hafnium zirconium oxide (HfZrO4) (space group Pc, no. 7), Ga_Hf-C_O associate, polar orthorhombic phase, Hf and Zr in alternate (001) planes, charge 0, spin 1/2, on the O site with 2 Hf and 1 Zr at a mean 2.11 Å, about C1 symmetry, nucleus: Hf with 7 O at 2.09 to 2.29 Å, 3.06 Å from the atom with the most spin; DD-PBE0 on HSE06 geometries (remark: this charge is never the stable one; the isotropic part lacks core polarization); Hf-177 isotropic HFCC 22.9 MHz; ¹⁷⁷Hf anisotropic hyperfine parameter b (A∥ = a + 2b) 1.23 MHz
monoclinic HfO2 (space group P21/c), C on O's site next to interstitial Cu, charge 0, spin 1/2, on the O site with 4 Hf at a mean 2.20 Å, about C1 symmetry, nucleus: Hf with 6 O at 2.04 to 2.31 Å and 1 C at 2.21 Å, 2.21 Å from the atom with the most spin; r²SCAN on HSE06 geometries (remark: hardly checked against measurements for such a metal; the isotropic part lacks core polarization); Hf-177 isotropic HFCC -12.7 MHz; ¹⁷⁷Hf anisotropic hyperfine parameter b (A∥ = a + 2b) 1.36 MHz
tetragonal HfSiO4 (space group I41/amd, no. 141), Al_Si-Al_Si associate, charge -1, spin 1/2, about Cs symmetry, nucleus: Hf with 8 O at 2.09 to 2.33 Å, 2.33 Å from the atom with the most spin; PBEsol on HSE06 geometries (remark: this charge is never the stable one; the isotropic part lacks core polarization); Hf-177 isotropic HFCC -7.56 MHz; ¹⁷⁷Hf anisotropic hyperfine parameter b (A∥ = a + 2b) -0.34 MHz